At the PET-OMat-S (machine-learned potential) level, zinc-blende GaN shows an energy difference ΔE with respect to the wurtzite phase of 2.85 meV/atom.
At the r²SCAN+rVV10 level, BeS (No. 164) shows an energy difference ΔE with respect to the wurtzite phase of 126.3 meV/atom.